| Compound | Symmetry | System | Functional | Surface energy per unit area [J/m^2] |
|---|---|---|---|---|
| (110) LaScAl2 surface | P4/mmm | 12.5 Å slab | PET-OMat-S (machine-learned potential) | 1.00 |
| (10-10) Fe2Co3Ge surface | P-3m1 | 6.9 Å slab | PET-OMat-S (machine-learned potential) | 2.12 |